Computed values

NiAu2Zn (P4mm) by r2SCAN-L (remark: doubtful: it includes the strain energy of another functional's geometry) => E_form -0.08 eV atom⁻¹